{"formula": "Sc5PtAu4", "sg": "P4/mmm", "case": "(101) surface, 6.6 Å film", "xc": "HSE03", "vacuum work function [eV]": 3.39}
{"formula": "(100) ScCoBN surface", "sg": "P4/nmm", "case": "4.9 Å thick film", "xc": "HSE06 hybrid DFT", "vacuum work function [eV]": 3.87}
{"formula": "(110) TiV2 surface", "sg": "I4/mmm", "case": "6.4 Å thick film", "xc": "DFT (PBEsol)", "vacuum work function [eV]": 4.76}
{"formula": "Pt2Cu", "case": "(0001) thin film, around 13 Å in thickness", "xc": "PBEsol+SOC", "vacuum work function [eV]": 5.73}
{"formula": "BaCaZn", "case": "(100) film, about 14 Å thick (on the ordered crystal's own axes), with Mg for the outermost Ca", "xc": "DFT (PBEsol)", "vacuum work function [eV]": 2.81}
{"formula": "(100) MgGa2Al2 surface", "sg": "I4/mmm", "case": "6.2 Å thick film", "xc": "r2SCAN meta-GGA", "remark": "doubtful", "vacuum work function [eV]": 4.45}
{"formula": "Zr4PtCu", "case": "(100) thin film, thickness of about 10 Å, with substitution of the outermost Zr by Hf", "xc": "r2SCAN meta-GGA", "vacuum work function [eV]": 3.45}
{"formula": "(10-10) YCuZn surface", "sg": "P-62m", "case": "12.2 Å thick film", "xc": "vdW-DF2", "vacuum work function [eV]": 3.61}
{"formula": "(100) Sc5SnBi4 surface", "sg": "I4/m", "case": "9.4 Å thick film", "xc": "DFT (PBEsol)", "vacuum work function [eV]": 4.34}
{"formula": "(010) Sc4HfN5 surface", "sg": "Immm", "case": "4.5 Å thick film", "xc": "GAM", "vacuum work function [eV]": 2.66}
{"formula": "(100) UIrSi3 surface", "sg": "I4mm", "case": "8.2 Å thick film", "xc": "PBEsol+D3(BJ)", "vacuum work function [eV]": 4.23}
{"formula": "(11-20) SrPtSb surface", "sg": "P-6m2", "case": "6.8 Å thick film", "xc": "rev-vdW-DF2", "vacuum work function [eV]": 3.92}
{"formula": "(100) BaCrS2 surface", "sg": "P4/nmm", "case": "4.5 Å thick film", "xc": "DFT (PBEsol)", "vacuum work function [eV]": 3.35}
{"formula": "(100) Rb4IrO4 surface", "sg": "I4/m", "case": "4.1 Å thick film", "xc": "DFT-LDA", "remark": "not the ground state", "vacuum work function [eV]": 1.06}
{"formula": "(110) AgIn5 surface", "sg": "P4/mmm", "case": "4.6 Å thick film", "xc": "HSE06 hybrid DFT", "vacuum work function [eV]": 4.02}
{"formula": "(100) MgLaPdSi2 surface", "sg": "I-4m2", "case": "10.4 Å thick film", "xc": "DFT (PBEsol)", "vacuum work function [eV]": 3.81}